DFT results

Compound	Space group	Theory	Remark	Magnetic moment per atom [μ_B/atom]
Ca3Si2C2	Cmmm	HSE06	-	0.00
orthorhombic BeAlAsTe	Pmn2₁, #31	r2SCAN	-	0.00
monoclinic In₄S₅	C2/m, #12	r2SCAN+rVV10	-	0.00
CaBeO2	P3121	r2SCAN	-	0.00
cubic TiPtSi	F4̄3m, #216	r2SCAN	-	0.00
NaSnS2	R-3m	r2SCAN+rVV10	-	0.00
orthorhombic DyAlB₄	Cmmm, #65	r2SCAN	4f moments left out	0.00
rhombohedral Cu₃ZnMnS₅	R3m, #160	r2SCAN	-	0.00
orthorhombic Mg₂MoN₃	Cmcm, #63	r2SCAN	-	0.00
trigonal K₂LiCoH₆	P3̄m1, #164	r2SCAN+rVV10	-	0.00
orthorhombic MgAl₂SiN₄	Cmc2₁, #36	r2SCAN+rVV10	-	0.00
hexagonal V₃ZnC₂	P6₃/mmc, #194	r2SCAN	the magnetic order is undecided	0.00